DFT results

Calculations on an O atom (neighbours Ga at 1.94 Å (which has 4 O), Ga at 1.96 Å (4 O), Ga at 1.99 Å (4 O)) in amorphous gallium zinc oxide with an atomic Ga:Zn ratio of 2:1 (no defects, quench #3, broadening = 1 eV, energy calibrated to expt. ZnO peak) with r2SCAN with half a core hole (remark: not checked against measurements; a learned potential made the glass) yield an O K-edge absorption cross section at the 1st of 2 peaks of 1.32 Mb and a peak absorption cross section at the oxygen K edge (2nd peak out of 2) of 1.14 Mb.

Calculations on an O atom (neighbours Zn at 1.86 Å (which has 3 O), Zn at 1.89 Å (4 O), In at 2.05 Å (5 O)) in amorphous InGaZnO4 of low density (5.24 g/cm³) (defect-free, quenched sample 8, 1 eV broadening, energy scale calibrated to ZnO's measured peak) with LAK with a full core hole on r2SCAN geometries (remark: not checked against measurements; a learned potential made the glass) yield an O K-edge absorption cross section at the 1st of 4 peaks of 0.87 Mb, a peak absorption cross section at the oxygen K edge (2nd peak out of 4) of 0.84 Mb, an O K-edge XANES intensity at the top of peak 3 of 4 (as a cross section) of 0.44 Mb and an O K-edge NEXAFS peak height (absolute cross section, 4th of 4 peaks) of 0.43 Mb.

Calculations on an O atom (neighbours Ga at 1.87 Å (which has 5 O), In at 2.07 Å (6 O), In at 2.07 Å (5 O)) in amorphous In-Ga oxide (In:Ga = 2:1) (defect-free, quenched sample 8, 1 eV broadening, energy scale calibrated to ZnO's measured peak) with LAK with a full core hole on r2SCAN geometries (remark: not checked against measurements; a learned potential made the glass) yield an O K-edge absorption cross section at the 1st of 3 peaks of 1.05 Mb, a peak absorption cross section at the oxygen K edge (2nd peak out of 3) of 0.53 Mb and an O K-edge XANES intensity at the top of peak 3 of 3 (as a cross section) of 0.49 Mb.